DFT results

C2H4N2Se2 (P2_1/c, monoclinic), at a pressure of 0.5 GPa
functional: PET-OMAD-S+D3(BJ) (machine-learned potential)
volume: 12 A^3/atom

Mn5 Os1 (Amm2, orthorhombic)
functional: MACE-MPA-0 (machine-learned potential)
heat of formation: 0.0 eV atom⁻¹

Nb5Te4 (I4/m), +3.38% shear strain between [001] and [100]
functional: GGA-PBEsol
average DOS within approximately ±0.2 eV of the Fermi level: 0.588 states/eV per atom
elastic strain energy: 5.177 meV/atom
shearing stress: 2.308 GPa

Cd1 Cs1 F5 Rb2 (Immm, orthorhombic)
functional: HSE06+BSE
binding energy of the first direct exciton: 1.304 eV
lowest bright exciton energy: 5.479 eV
index of refraction at 589 nm (excitons included): 1.549